- bare In$_{0.5}$Ga$_{0.5}$As(110) slab, recoil ejection of In from the surface, outward normal impulse on the indium atom, bound to the surface via 3 arsenic neighbors and recessed 0.71 Å from the highest atom, recoil energy 6.059 eV, one trajectory in a 1.46 nm² cell at 0 K: r2SCAN molecular dynamics normal kinetic energy of the In atom at 147.81 fs 1.96 eV, normal kinetic energy of the In atom at 179.23 fs 1.50 eV, normal kinetic energy of the In atom at 208.63 fs 1.18 eV, normal kinetic energy of the In atom at 244.63 fs 0.97 eV